- GaAu4Ag3 (space group No. 71): r²SCAN ρλ along the worst axis 12.3 ×10⁻¹⁶ Ω m²